Calculated properties

We ran BEEF-vdW on Ba<sub>2</sub>V<sub>2</sub>Se<sub>2</sub>OF<sub>2</sub> (I4/mmm, No. 139) (+1.5% uniaxial deformation along [100]) (remark: not the ground state) and found that its density of states within about 0.2 eV of the Fermi level is 0.449 states/eV per atom, its spin polarisation near the Fermi level is 75.37 %, its largest spin moment on one atom is 2.427 μB, its energy relative to the unstrained cell is 1.356 meV/atom and its uniaxial stress, positive in tension is 1.365 GPa.
We ran LDA on V<sub>3</sub>Te (Pm-3n, No. 223) and found that its density of states within about 0.2 eV of the Fermi level is 0.644 states/eV per atom, its shear modulus (Hill average) is 113.3 GPa, its Young's modulus (Hill average) is 287.4 GPa, its elastic constant C11 is 378.6 GPa, its elastic constant C12 is 120.9 GPa and its elastic constant C44 is 104.0 GPa.
When SrAuPtSi<sub>2</sub> (I-4m2, No. 119) (at the lattice parameters of SrAuCuSi<sub>2</sub>) is calculated with r²SCAN, the density of states within about 0.2 eV of the Fermi level is 0.446 states/eV per atom, the Drude plasma energy (mean over directions) is 5.284 eV, the Drude plasma energy (in the basal plane) is 5.320 eV, the Drude plasma energy (along c) is 5.211 eV, the resistivity times mean free path, ρλ (mean over directions) is 13.40 10⁻¹⁶ Ω m² and the resistivity times mean free path, ρλ (in the basal plane) is 13.17 10⁻¹⁶ Ω m².
When Ba<sub>2</sub>IrZnN (P4/mmm, No. 123) is calculated with HISS, the density of states within about 0.2 eV of the Fermi level is 0.418 states/eV per atom, the shear modulus (Hill average) is 33.27 GPa, the Young's modulus (Hill average) is 85.11 GPa, the elastic constant C11 is 96.72 GPa, the elastic constant C12 is 17.71 GPa and the elastic constant C13 is 25.86 GPa.
When Pd<sub>2</sub>CuIn (P4/mmm, No. 123) is calculated with PBEsol, the density of states within about 0.2 eV of the Fermi level is 0.221 states/eV per atom, the mean Fermi velocity is 6.492 10⁵ m/s, the Drude plasma energy (mean over directions) is 4.943 eV, the Drude plasma energy (in the basal plane) is 4.331 eV, the Drude plasma energy (along c) is 5.982 eV and the resistivity times mean free path, ρλ (mean over directions) is 17.47 10⁻¹⁶ Ω m².
When La<sub>4</sub>Ag<sub>3</sub>Zn (P4/mmm, No. 123) (under an applied pressure of 8 GPa) is calculated with vdW-DF3-opt2, the density of states within about 0.2 eV of the Fermi level is 0.991 states/eV per atom.
When LuGa2Ge2 (I4/mmm) is calculated with LDA, the density of states within about 0.2 eV of the Fermi level is 0.410 states/eV per atom.
When Ge<sub>2</sub>Sn (I-4m2, No. 119) is calculated with LDA, the density of states within about 0.2 eV of the Fermi level is 0.078 states/eV per atom.
We ran r²SCAN on PdNiO2 (R-3m) (-0.5% biaxial strain in the (0001) plane) and found that its density of states within about 0.2 eV of the Fermi level is 0.575 states/eV per atom, its mean Fermi velocity is 3.123 10⁵ m/s, its energy relative to the unstrained cell is 0.551 meV/atom and its mean in-plane stress, positive in tension is -1.735 GPa.
We ran r2SCAN+SOC on Cr<sub>3</sub>Si (Fm-3m, No. 225) (remark: doubtful) and found that its density of states within about 0.2 eV of the Fermi level is 0.666 states/eV per atom, its largest spin moment on one atom is 2.199 μB and its largest orbital moment on one atom, in size is 0.014 μB.
We ran r2SCAN-L on GaAl2N2P (P3m1) (-2.25% uniaxial strain along [11-20]) and found that its density of states within about 0.2 eV of the Fermi level is 0.067 states/eV per atom.
We ran HSEsol on ReGa (P2<sub>1</sub>3, No. 198) and found that its density of states within about 0.2 eV of the Fermi level is 0.604 states/eV per atom.
When ordered ScP<sub>0.25</sub>As<sub>0.75</sub> (Cmmm, No. 65) (+1.5% uniaxial deformation along [010]) is calculated with AM05, the density of states within about 0.2 eV of the Fermi level is 0.134 states/eV per atom.
When LuCo2Ge2 (I4/mmm) (-1.5% uniaxial strain along [001]) is calculated with HSE06, the density of states within about 0.2 eV of the Fermi level is 0.223 states/eV per atom, the energy relative to the unstrained cell is 2.274 meV/atom and the uniaxial stress, positive in tension is -3.312 GPa.
We ran r²SCAN on Hf2GeN (P63/mmc) (+2.4% biaxial strain in the (0001) plane, other dimensions held) and found that its density of states within about 0.2 eV of the Fermi level is 0.372 states/eV per atom, its energy relative to the unstrained cell is 19.30 meV/atom and its mean in-plane stress, positive in tension is 8.084 GPa.
When LuAuSi (P63/mmc) (on the lattice of LaAuSi) is calculated with HSE12, the density of states within about 0.2 eV of the Fermi level is 0.349 states/eV per atom.
When B2 TiCu (Pm-3m, No. 221) is calculated with AM05+SOC (remark: doubtful: a missing or small moment may come from starting with too little spin, or none), the density of states within about 0.2 eV of the Fermi level is 1.891 states/eV per atom.
We ran BEEF-vdW on CaAl3Zn (I4mm) (on the lattice of CaMg3Zn) and found that its density of states within about 0.2 eV of the Fermi level is 0.327 states/eV per atom.
When Ga<sub>4</sub>N<sub>3</sub>P (P3m1, No. 156) is calculated with PBEsol, the density of states within about 0.2 eV of the Fermi level is 0.061 states/eV per atom.
We ran r²SCAN on Cu<sub>7</sub>Ge (Fm-3m, No. 225) (under +1.5% shear between [110] and [001]) and found that its density of states within about 0.2 eV of the Fermi level is 0.256 states/eV per atom, its energy relative to the unstrained cell is 0.756 meV/atom and its shear stress is 1.349 GPa.
We ran r²SCAN on WV<sub>2</sub>S<sub>2</sub>Se<sub>4</sub> (Cm, No. 8) and found that its density of states within about 0.2 eV of the Fermi level is 0.207 states/eV per atom, its spin polarisation near the Fermi level is -2.73 % and its largest spin moment on one atom is 1.111 μB.
We ran LDA on Ti<sub>5</sub>Ru (P4/mmm, No. 123) and found that its density of states within about 0.2 eV of the Fermi level is 1.408 states/eV per atom.
When AgAuSn<sub>8</sub> (C222, No. 21) (+2% biaxial strain parallel to (100)) is calculated with optB88-vdW (remark: doubtful), the density of states within about 0.2 eV of the Fermi level is 0.479 states/eV per atom and the energy relative to the unstrained cell is 5.347 meV/atom.
When TaPt<sub>2</sub>Ag (I4/mmm, No. 139) is calculated with PBEsol, the density of states within about 0.2 eV of the Fermi level is 0.487 states/eV per atom, the mean Fermi velocity is 3.026 10⁵ m/s, the shear modulus (Hill average) is 95.13 GPa, the Young's modulus (Hill average) is 253.4 GPa, the elastic constant C11 is 315.6 GPa and the elastic constant C12 is 220.6 GPa.